Computed values

P63/mmc Mg(10-10) on I222 Ag2BaSnSe4(001), fit 4 was studied in r2SCAN+rVV10 with HSE06 band edges (remark: this method failed a lab check: a barrier's change between two metals on one substrate), where its electron barrier equals 0.523 eV and its hole barrier equals 0.350 eV.
Within r2SCAN+rVV10 with HSE06 band edges, Ag(111) on TeO2(100) (paratellurite structure) is found to have an electron barrier of 1.49 eV.
the Co(0001)/1L-HfSe₂ contact was studied in r2SCAN+rVV10 with HSE06 band edges (remark: this method failed a lab check: a barrier's change between two contacts, against spectra), where its electron barrier equals 0.213 eV and its hole barrier equals 0.923 eV.
Within r2SCAN+rVV10 with HSE06 band edges, the ZrSiSe/1L-GaS contact (remark: this method failed a lab check: a barrier's change between two contacts, against spectra) is found to have an electron barrier of 1.34 eV and a hole barrier of 1.93 eV.
Within r2SCAN+rVV10 with HSE06 band edges, Fm-3m ThSe(100) on Pnma MgB4(001) (remark: this method failed a lab check: a barrier's change between two metals on one substrate) is found to have an electron barrier of 0.816 eV and a hole barrier of -0.142 eV.
face-centered cubic Au(100) on an orthorhombic AlTaO₄(010) substrate was studied in r2SCAN+rVV10 with HSE06 band edges (remark: this method failed a lab check: a barrier's change between two metals on one substrate), where its electron barrier equals 2.09 eV and its hole barrier equals 2.89 eV.
Within r2SCAN+rVV10 with HSE06 band edges, the Pb(100)/1L-WSe₂ contact (remark: this method failed a lab check: a barrier's change between two contacts, against spectra) is found to have an electron barrier of 0.649 eV and a hole barrier of 1.10 eV.
Within r2SCAN+rVV10 with HSE06 band edges, Mo(110) on SnO₂(110) is found to have an electron barrier of -0.359 eV.
the Ru(11-20)/1L-SnO contact was studied in r2SCAN+rVV10 with HSE06 band edges (remark: the sheet didn't stay whole; this method failed a lab check: a barrier's change between two contacts, against spectra), where its electron barrier equals 2.59 eV and its hole barrier equals 1.40 eV.
the Y₅Si₃/Ge(001) contact was studied in r2SCAN with HSE06 band edges, where its electron barrier equals 0.216 eV and its hole barrier equals 0.436 eV.
Within r2SCAN+rVV10 with HSE06 band edges, Cr(110) on PbWO₄(101) is found to have an electron barrier of 1.28 eV.
Within r2SCAN+rVV10 with HSE06 band edges, Cu(001) on CaTiO₃(001) is found to have an electron barrier of 0.227 eV.